Calculated properties

NiAs-type BiNi; GGA-PBE; density of states within about 0.2 eV of the Fermi level: 0.667 states/eV per atom
FeCoPd2 (space group I-4m2); r2SCAN meta-GGA; density of states within about 0.2 eV of the Fermi level: 0.777 states/eV per atom; mean Fermi velocity: 3.130 10⁵ m/s; spin polarisation near the Fermi level: -68.29 %; largest spin moment on one atom: 3.262 μB
PbSiGe2 (space group Pmm2, orthorhombic); r2SCAN meta-GGA; density of states within about 0.2 eV of the Fermi level: 0.045 states/eV per atom
RbC8 (space group P6/mmm), +1% uniaxial strain along [0001]; DFT-LDA; density of states within about 0.2 eV of the Fermi level: 0.236 states/eV per atom; energy relative to the unstrained cell: 0.094 meV/atom; uniaxial stress, positive in tension: 0.466 GPa
Ti5CN4 (space group R-3m, rhombohedral); revPBE; density of states within about 0.2 eV of the Fermi level: 0.400 states/eV per atom
elemental manganese (space group Fm-3m, cubic); GGA-PBE (remark: doubtful); density of states within about 0.2 eV of the Fermi level: 1.488 states/eV per atom; mean Fermi velocity: 3.996 10⁵ m/s; shear modulus (Hill average): 134.1 GPa; Young's modulus (Hill average): 347.6 GPa; elastic constant C11: 400.5 GPa; elastic constant C12: 227.0 GPa; vs measured: Mn (I-43m): shear modulus 76.5 GPa, Young's modulus 196.13 GPa (298 K)
Pt2Ni2GeSi3 (space group Pm, monoclinic); MS2; density of states within about 0.2 eV of the Fermi level: 0.304 states/eV per atom
LaIr3Ge2 (space group P6/mmm, hexagonal); GGA-PBEsol; density of states within about 0.2 eV of the Fermi level: 0.341 states/eV per atom